Calculated properties

the dissociation of adsorbed CH3CH(CH3)OH into adsorbed CH3CH(CH3)O and H on Ru(0001) with 1.9 preadsorbed Cp ligands per nm² (1.59 nm² of surface per periodic cell) was studied in harmonic transition-state theory on RPBE//rev-vdW-DF2 (remark: may be too fast, as any rise to the separated fragments isn't counted; the reactant is unbound in this method, so this means little), where its log10(k1/s⁻¹), forward step, T = 200 °C equals 7.9, its log10(k1/s⁻¹), forward step, T = 300 °C equals 8.8 and its log10(k1/s⁻¹), forward step, T = 400 °C equals 9.4. Within harmonic transition-state theory on rev-vdW-DF2, the reaction (CH3)2NNH2* → N(CH3)2* + NH2* on Rh(111) precovered with 1.9 (MeCp) per nm² (1.57 nm² of surface per periodic cell) (remark: this method missed its lab check on clean surfaces' barriers; may be too fast, as any rise to the separated fragments isn't counted) is found to have a log10(k1/s⁻¹), forward step, T = 200 °C of 9.5, a log10(k1/s⁻¹), forward step, T = 300 °C of 10.0 and a log10(k1/s⁻¹), forward step, T = 400 °C of 10.4. Within harmonic transition-state theory on rev-vdW-DF2, the reaction SiH(CH3)3* → Si(CH3)3* + H* on Mo(110) precovered with 2.3 acac per nm² (1.75 nm² cell, acac: acetylacetonate) (remark: this method missed its lab check on clean surfaces' barriers; the layer has a lower arrangement that the search missed; may be too fast, as any rise to the separated fragments isn't counted) is found to have a log10(k1/s⁻¹), forward step, T = 200 °C of 5.1, a log10(k1/s⁻¹), forward step, T = 300 °C of 6.0, a log10(k1/s⁻¹), forward step, T = 400 °C of 6.7 and a log10 of the unblocked reaction probability per gas-surface encounter at 300 °C (no blocking by the layer) of -6.3. Within harmonic transition-state theory on r2SCAN+rVV10//rev-vdW-DF2, SiCl3N(CH3)2* → N(CH3)2* + SiCl3* on Co/Si-terminated CoSi2(110) (remark: the same calculation in rev-vdW-DF2 missed its lab check on barriers; DFT didn't follow the whole path) is found to have a log10(k1/s⁻¹), forward step, T = 200 °C of 5.4, a log10(k1/s⁻¹), forward step, T = 300 °C of 6.5, a log10(k1/s⁻¹), forward step, T = 400 °C of 7.3, a log10 of the reverse rate constant in s⁻¹ at 300 °C, per site at unit coverages of -2.8 and a base-10 logarithm of the reactive sticking coefficient at 300 °C of -4.3. Rh–ring bond cleavage in Rh(cyclo[CCHCHCHCH])(CO)2* yielding Rh(CO)2* and cyclo[CCHCHCHCH]* on an Al/Rh-terminated RhAl(110) slab was studied in harmonic transition-state theory on optB88-vdW//rev-vdW-DF2 (remark: the same calculation in rev-vdW-DF2 missed its lab check on barriers; an adsorbate's ring lies on the surface, and has nearly left its metal; the barrier may be too low, as DFT didn't follow the whole path), where its log10(k1/s⁻¹), forward step, T = 200 °C equals 2.3, its log10(k1/s⁻¹), forward step, T = 300 °C equals 4.4 and its log10(k1/s⁻¹), forward step, T = 400 °C equals 5.8. Within harmonic transition-state theory on r2SCAN+rVV10//rev-vdW-DF2, the dissociation of adsorbed SiI3N(CH3)2 to adsorbed N(CH3)2 and SiI3 on Si-terminated HfSi(210) (lattice constants b < c < a) (remark: the same calculation in rev-vdW-DF2 missed its lab check on barriers; an adsorbate has partly split; it probably has a faster way to split; only an estimate, as no saddle converged) is found to have a log10(k1/s⁻¹), forward step, T = 200 °C of 9.0, a log10(k1/s⁻¹), forward step, T = 300 °C of 9.5, a log10(k1/s⁻¹), forward step, T = 400 °C of 9.9 and a log10 of the reverse rate constant in s⁻¹ at 300 °C, per site at unit coverages of 5.2. Within harmonic transition-state theory on RPBE//rev-vdW-DF2, the reaction Al(C2H5)2(EtCp)* → Al(C2H5)(EtCp)* + C2H5* on Al-terminated RuAl(100) (remark: an adsorbate's ring lies on the surface, and has nearly left its metal) is found to have a log10(k1/s⁻¹), forward step, T = 200 °C of 8.6, a log10(k1/s⁻¹), forward step, T = 300 °C of 9.5 and a log10(k1/s⁻¹), forward step, T = 400 °C of 10.1. the reaction Ir(MeCp)(chd)* + O* → Ir(chd)* + cyclo[C(CH3)(O)CHCHCHCH]* on Ir(111) precovered with 5.0 O per nm² (1.61 nm² cell, chd: 1,3-cyclohexadiene) was studied in harmonic transition-state theory on rev-vdW-DF2 (remark: this method missed its lab check on clean surfaces' barriers; the path may rise further; only an estimate, as no saddle converged; may be too fast, as any rise to the separated fragments isn't counted), where its log10(kf/s⁻¹) at 200 °C, per site at unit coverages equals -7.1, its log10(kf/s⁻¹) at 300 °C, per site at unit coverages equals -3.3 and its log10(kf/s⁻¹) at 400 °C, per site at unit coverages equals -0.7. the reaction Ti(N(CH3)2)2Cl2* → Ti(CH3NCH2)(N(CH3)2)Cl2* + H* on Si-terminated C54-TiSi2(111) precovered with 8.8 Si per nm² (1.36 nm² of surface per periodic cell) was studied in harmonic transition-state theory on r2SCAN+rVV10//rev-vdW-DF2 (remark: the same calculation in rev-vdW-DF2 missed its lab check on clean surfaces' barriers; may be too fast, as any rise to the separated fragments isn't counted), where its log10(k1/s⁻¹), forward step, T = 200 °C equals 3.8, its log10(k1/s⁻¹), forward step, T = 300 °C equals 5.5, its log10(k1/s⁻¹), forward step, T = 400 °C equals 6.8 and its base-10 logarithm of the reactive sticking coefficient at 300 °C equals -5.6. the step in which adsorbed Si3H8 and adsorbed F react to give adsorbed SiH3SiH2SiH2 and adsorbed HF on Si/Ti-terminated Ti5Si3(0001) was studied in harmonic transition-state theory on optB88-vdW//rev-vdW-DF2 (remark: the same calculation in rev-vdW-DF2 missed its lab check on barriers; the program warned about an electronic state; a much lower path may exist; only an estimate, as no saddle converged), where its log10(kf/s⁻¹) at 200 °C, per site at unit coverages equals -12.6, its log10(kf/s⁻¹) at 300 °C, per site at unit coverages equals -8.2 and its log10(kf/s⁻¹) at 400 °C, per site at unit coverages equals -5.0. the reaction cyclo[C(CH2)CHCHCHCH]* → cyclo[C(CH)CHCHCHCH]* + H* on Hf/N-terminated HfN(100) was studied in harmonic transition-state theory on rev-vdW-DF2 (remark: this method missed its lab check on barriers), where its log10(k1/s⁻¹), forward step, T = 200 °C equals -5.4, its log10(k1/s⁻¹), forward step, T = 300 °C equals -2.2, its log10(k1/s⁻¹), forward step, T = 400 °C equals 0.0, its log10 of the reverse rate constant in s⁻¹ at 300 °C, per site at unit coverages equals 5.0 and its base-10 logarithm of the reactive sticking coefficient at 300 °C equals 0.0. Within harmonic transition-state theory on RPBE//rev-vdW-DF2, the reaction Ni(CH2CHCH2)2* → Ni(CH2CHCH2)(CH2CHCH)* + H* on Ni/Si-terminated NiSi(111) precovered with 5.2 Cl per nm² (1.16 nm² cell) (remark: the layer rearranges into a higher form than its reference, and a lower one may exist; the barrier may be too high, as the path starts above the reactants' lowest state; the search may have missed a lower arrangement of the layer; may be too fast, as any rise to the separated fragments isn't counted; the reactant is unbound in this method, so this means little) is found to have a log10(k1/s⁻¹), forward step, T = 200 °C of -0.1, a log10(k1/s⁻¹), forward step, T = 300 °C of 2.1 and a log10(k1/s⁻¹), forward step, T = 400 °C of 3.6. the reaction Cu(hfac)2* → Cu(hfac)* + hfac* on Al-terminated θ-CuAl2(001) precovered with 1.6 CH3CH(CH2)CH3 per nm² (1.83 nm² cell, hfac: hexafluoroacetylacetonate) was studied in harmonic transition-state theory on RPBE//rev-vdW-DF2 (remark: the surface itself rearranges; an adsorbed state may be short-lived; it may split as it lands; the layer has a lower arrangement that the search missed; the saddle has no imaginary mode on a rigid slab; may be too fast, as any rise to the separated fragments isn't counted), where its log10(k1/s⁻¹), forward step, T = 200 °C equals 12.6, its log10(k1/s⁻¹), forward step, T = 300 °C equals 12.6 and its log10(k1/s⁻¹), forward step, T = 400 °C equals 12.5.